La₁₂Ni₆In [Im3̄] by r2SCAN → average Bader charge of La 0.88 e, average Bader charge of Ni -1.37 e, average Bader charge of In -1.82 e